DFT results

According to HSE06, tetragonal Cu₆Cd₃SnGe₂S₁₂ in I4̄2m has a calculated band gap of 1.40 eV.
At the r²SCAN level, tetragonal CaZr₂Rh₃ in P4/mmm shows a density of 7.84 g/cc, a ΔE vs. competing phases of 1 meV atom⁻¹, a cohesive energy of 5.74 eV atom⁻¹ and a DOS(E_F) of 0.52 per eV per atom.